Calculated properties

compound & space group & functional & electron work function [eV] \\
\hline
(01-12) ordered Ba0.5Sr0.5Ge2 surface & P-3m1, trigonal & DFT (r2SCAN) & 3.54 \\
(10-1) RhPt5Ca6F24 surface & P-1, triclinic & DFT (r2SCAN) & 4.92 \\